Within rev-vdW-DF2, Ni(iPr-dad)2 adsorbed on Ni/Si-terminated NiSi(111) precovered with 3.9 CH3 per nm² (1.54 nm² cell, iPr-dad: 1,4-diisopropyl-1,4-diazabutadiene) is found to have a r_max(C–C), adsorbate-internal bonds of 1.53 Å, a maximum Ni–N bond distance in the adsorbate of 1.89 Å and a maximum C–N bond distance in the adsorbate of 1.47 Å.